Calculated properties

| crystal | symmetry | case | method | dissociative adsorption barrier of gas-phase NH3 (MLIP, on MLIP-relaxed structures) [eV] | dissociation barrier of adsorbed NH3 (MLIP, on MLIP-relaxed structures) [eV] |
|---|---|---|---|---|---|
| HfTiNi2P2 | Pmn21 | (120) surface | PET-MAD (on structures that it relaxed, not DFT) | 0.00 | 1.04 |